We ran PET-OMAD-S (machine-learned potential) on Cd3HgS3Te in P3m1, #156 and found that its formation energy per atom is -0.43 eV atom⁻¹. When F2N2O6Zr in P-3m1, #164 is calculated with r2SCAN+D3(BJ), the volumetric mass density is 3.236 g/cm³, the mean nearest-neighbour (NN) spacing is 1.409 Å, the unit cell dimension a is 5.089 Å, the lattice parameter c is 5.793 Å and the mean bond length between the N site and its 4 nearest neighbours is 1.356 Å. When AuIrSn4 in P4/mmm, #123 is calculated with r²SCAN, the density of states within about 0.4 eV of the Fermi energy is 0.390 states/eV per atom. When tungsten dioxydichloride (WO2Cl2) in Pmc21, #26 (-1% equibiaxial strain in (100)) is calculated with rVV10 (remark: without LO-TO splitting), the highest phonon wavenumber at q = 0 (without LO–TO splitting) is 967 cm-1. We ran r²SCAN on Al4Ru2Sc3Ti3 in I4/mmm, #139 (+4.5% [100]/[001] shear strain) and found that its lowest optical-branch frequency at the BZ center (negative for an imaginary mode) is 125.2 cm-1. We ran vdW-DF3-opt2 on Cl in Fmmm (at 2 GPa) and found that its lowest optical-branch frequency at the BZ center (negative for an imaginary mode) is -45.67 cm-1. When Pb3Sn2S5 in R-3m is calculated with GGA-PBEsol, the lowest optical-branch frequency at the BZ center (negative for an imaginary mode) is 31.16 cm-1. When B4Mo3 in Immm, #71 is calculated with r²SCAN, the V/N is 9.6 A^3/atom. When CoRhTaZn in I-4m2, #119 is calculated with r2SCAN-L, the formation energy per atom is -0.36 eV atom⁻¹. When BiMg4 in P-3m1, #164 is calculated with optB86b-vdW (remark: doubtful), the density of states within about 0.2 eV of the Fermi energy is 0.469 states/eV per atom. We ran SevenNet-0+D3(BJ) (machine-learned potential) on ordered Hf0.75Ti0.25Se2 in P1, #1 and found that its V/N is 21.6 A^3/atom. We ran vdW-DF3-opt2 on V3Zn in Pm-3n, #223 (remark: without LO-TO splitting) and found that its highest phonon wavenumber at q = 0 (without LO–TO splitting) is 269 cm-1. When AgAlTe3Zn in Cm, #8 is calculated with GGA-PBEsol, the K_0 is 50 GPa. We ran GGA-PBEsol on GeN2Ti3 in P63/mmc, #194 (remark: without LO-TO splitting) and found that its highest phonon wavenumber at q = 0 (without LO–TO splitting) is 586 cm-1. When ordered WSe1.5Te0.5 in P-6m2, #187 is calculated with HSE06+D3(BJ), the C33 is 96.08 GPa, the C44 is 36.35 GPa and the Poisson's ratio (Hill) is 0.175. When GeSiTi in C2/m, #12 is calculated with r²SCAN (remark: doubtful), the ħω_p (directional average) is 6.032 eV. When BaLu2Se6Sr in Cm, #8 (in the BaSrSc2Se6 lattice) is calculated with HSE, the calculated E_gap is 2.71 eV. We ran GGA-PBEsol on Rb2CdO2 in Ibam (remark: without LO-TO splitting) and found that its highest phonon wavenumber at q = 0 (without LO–TO splitting) is 418 cm-1. When In2Ga2Sb3As in C2 is calculated with HSE, the calculated E_gap is 0.42 eV. When IrMoPt8 in P4/m, #83 is calculated with MACE-MPA-0 (machine-learned potential), the shear modulus (VRH average) is 91.48 GPa, the Hill Young's modulus E_H is 247.0 GPa, the largest normal-mode wavenumber at the simulation cell's Brillouin-zone center is 170.9 cm-1, the formation energy referenced to the I4/m phases of IrPt4 and MoPt4 is -17.68 meV atom⁻¹, the Poisson's ratio (Hill) is 0.350 and the polycrystalline longitudinal sound velocity is 4.460 km s⁻¹. When NbMo4Pt2Al in P-4m2 is calculated with HSE, the formation energy per atom is -0.25 eV atom⁻¹. When dicalcium plumbide (Ca2Pb) in Fm-3m, #225 is calculated with r²SCAN (remark: without LO-TO splitting), the highest phonon wavenumber at q = 0 (without LO–TO splitting) is 173 cm-1. When Al4BaRhSi2 in P4/mmm, #123 is calculated with DFT-LDA, the calculated E_gap is 0.00 eV. When NiSi2Y in Amm2, #38 is calculated with PBEsol+DMFT, the largest long-lived d-shell local moment in the paramagnetic state is 0.047 μ_B, the largest instantaneous d-shell moment m_inst is 0.956 μ_B and the QP mass enhancement is 1.079. When In4P3Te in Pm-3m, #221 is calculated with PET-OMAD-S (machine-learned potential) (remark: doubtful: the cell and its end members may not have kept one structure), the formation energy referenced to the Fm-3m phases of InTe and InP is 88.50 meV atom⁻¹. We ran HSE on SrAl2C2 in P-3m1 (+2.4% biaxial strain in the (0001) plane, other dimensions held) and found that its calculated lowest direct band-gap energy E_dir is 2.224 eV. When As2CsMg4P in P4/mmm, #123 (pressure: 1.5 GPa) is calculated with vdW-DF3-opt1, the V/N is 24.5 A^3/atom. When GeHf4Ni in I422, #97 is calculated with GGA-PBEsol, the C44 is 57.40 GPa, the ħω_p (directional average) is 3.105 eV, the unscreened plasma energy in the basal plane is 2.757 eV, the intraband plasma energy for polarisation parallel to the c axis is 3.704 eV, the orientation-averaged ρλ product is 13.38 10⁻¹⁶ Ω m² and the product of resistivity and electron mean free path in the ab plane is 14.69 10⁻¹⁶ Ω m². When Ba6SnGeO2 in Fm-3m is calculated with GGA-PBEsol (remark: doubtful: the cell and its end members may not have kept one structure), the formation energy referenced to the Pm-3m phases of Ba3SnO and Ba3GeO is 2.391 meV atom⁻¹. When BiMgRb in P4/nmm, #129 (-2.25% equibiaxial strain in (110)) is calculated with PET-OMat-S (machine-learned potential), the V/N is 36.0 A^3/atom. When CaCuNiSi2 in I-4m2, #119 is calculated with HSE, the K_0 is 105 GPa. We ran HSE on TiSiO4 in I-4 and found that its formation energy per atom is -3.09 eV atom⁻¹.